When C1 Cr1 Ga1 Zr1 (P3m1, No. 156) is calculated with DFT-r2SCAN, the mean atomic volume is 14.4 Å³ per atom.
When TiPdS2 (P-6m2) is calculated with PBEsol+DMFT, the largest lasting magnetic moment of any d shell in the paramagnetic regime is 0.260 Bohr magnetons, the largest unscreened (instantaneous) d-shell local moment is 1.516 Bohr magnetons and the QP mass enhancement is 1.259.